[r²SCAN] RuCo3Ge3Si [R3]: density of states within about 0.4 eV of the Fermi level = 0.342 states/eV per atom, spin polarisation near the Fermi level = -10.81 %, largest spin moment on one atom = 1.058 μB
[r²SCAN] NiRu₂Hf₃ [P4/mmm, no. 123], (110) slab, 6.8 Å film: density of states within about 0.2 eV of the Fermi level = 0.659 states/eV per atom
[r²SCAN+rVV10] TlPbBr3 [Cmcm], S substituting for Br (2-fold site), 1 in 18: net spin moment of the cell = 1 μB, largest spin moment on one atom = 0.293 μB
[r²SCAN] V3C [Pnma], (010) surface, 16.4 Å film: mean distance to the nearest neighbour = 2.081 Å, distance between the film's outermost nuclei = 15.32 Å, shortest distance between two atoms = 1.972 Å
[r²SCAN+rVV10] AlB₄P₃Sb₂ [R3m, no. 160]: median energy of the optical transitions = 5.250 eV
[GGA-PBEsol] TiZr₃O₈ [Immm, no. 71]: mean electronic relative permittivity = 5.764, long-wavelength refractive index (mean over directions) = 2.401
[r²SCAN] Cd₂Cu₄Si₂Te₅S₃ [P1, no. 1]: energy of mixing from Cu2CdSiS4 and Cu2CdSiTe4 in the Pmn21 structure = 45.08 meV/atom
[MACE-MPA-0 (machine-learned potential)] Bi₂Sn₄Cu₅Au [P3m1, no. 156], Bi-site Sb (next to 6 Cu), 1 in 6: substitution energy = -0.3 eV